DFT results

NiAl3 (nickel trialuminide) in Pmmm, No. 47 by SCAN => calculated band gap 0.00 eV [measured: NiAl3 (Pnma): band gap 0 eV (metallic, no gap)]